1. MgZn₃Se₄ (#215), C-on-Se substitution, ordered phase of the alloy: HSE r_min(C–Se), charge state q = +3 1.94 Å, magnitude of the C displacement from its lattice site for defect charge +3 2.60 Å, r_min(C–Se), charge state q = +1 1.96 Å, magnitude of the C displacement from its lattice site for defect charge +1 1.28 Å, r_min(C–Zn), charge state q = 0 2.05 Å, magnitude of the C displacement from its lattice site for defect charge 0 0.14 Å